DFT results

otherwise bare Si(001)-2×1, band of the bend of SiH bonded to three Si (2 modes per cell) at the reacting site before the step Br* + H* → HBr(g) (at the two atoms of one dimer (Si-Br and Si-H)), supercell cross-section 2.4 nm² by rev-vdW-DF2 (remark: not checked against measurements) => IR intensity per cell with the field normal to the surface 0.0 km/mol
the gas-phase protolysis ReF6 + N2H4 → Re(NH2NH)F5 + HF by ωB97X-D3(BJ) => molar activation entropy from infinitely separated reactants along the doublet reaction path at 1 bar and 298 K -188.9 J/(mol K), vibrational zero-point component of Δ‡H on the doublet PES referenced to the separated reactants 3.5 kJ mol⁻¹
the aqueous cleavage of the Sn-O bond of Sn(CH3)(OH)2-OSn(OH)2CH3 (a cluster model of a tin-oxo resist) by Cl⁻, 3 further explicit waters, etchant at 1 mol/L, a path on which the metal first binds the new group by B3LYP-D4/C-PCM (remark: this method missed its lab check; the metal has fewer neighbors than in many solids, so may react far more easily than its film; the metal may hold too few waters; ωB97M-V's barriers on metals are below measured ones; forms with a further bridge, which can be much lower, were left out) => free energy difference at 25 °C between the two points that fix the ωB97M-V barrier (upper minus lower) 33.8 kJ mol⁻¹
reaction Ru(CH2CHCH2)2(cod)* + O* → Ru(CH2CHCH2)(CH2CCH2)(cod)* + OH* on Ru(0001) precovered with 7.5 O per nm², 1.59 nm² cell, cod: 1,5-cyclooctadiene by harmonic transition-state theory on rev-vdW-DF2 (remark: this method missed its lab check on clean surfaces' barriers; may be too fast, as any rise to the separated fragments isn't counted) => log10 of the forward rate constant in s⁻¹ at 200 °C, per site at unit coverages -2.4, log10 of the forward rate constant in s⁻¹ at 300 °C, per site at unit coverages 0.2, log10 of the forward rate constant in s⁻¹ at 400 °C, per site at unit coverages 2.1
Al2SiO5-on-GaN heterostructure with (0001) substrate orientation, N atom (bonded to 1 Ge at 1.81 Å and 3 Ga at 1.98 to 2.13 Å; bonded to the added Ge; 1.5 Å into the GaN from the interface at the Ga face (0001) of GaN) at a Ga dangling bond (backed by three N) with Ge in place of the Ga (charge +2; 1.3 Å into the GaN from the interface at the Ga face (0001) of GaN) in a stack by HSE06 (remark: one small model of the interface) => IAO atomic charge of nitrogen in the electronic ground state -0.84 e
hexagonal BN, defect pair of a B-on-N antisite and interstitial H, expt. lattice, Q = 0, spin state S = 1/2, point symmetry ≈ Cs by DD-PBE0 on HSE06 geometries => integrated spin density summed over all B sites 0.74 electrons, integrated spin density summed over all H sites 0.08 electrons, integrated spin density summed over all N sites 0.18 electrons
cubic AlAs, interstitial Mn by r2SCAN => Q_Bader(Mn), q = +2 0.88 e, Q_Bader(Mn), q = +1 0.53 e, Q_Bader(Mn), q = 0 0.41 e
wurtzite AlN (space group P63mc), B on Al's site next to a vacancy of N, net spin 1 μB at charge 0 and 0 μB at charge -1 by HISS => mass-weighted displacement ΔQ between charge states 0 and -1 4.69 amu^½ Å, largest shift in atomic position between the relaxed 0 and -1 charge states 0.97 Å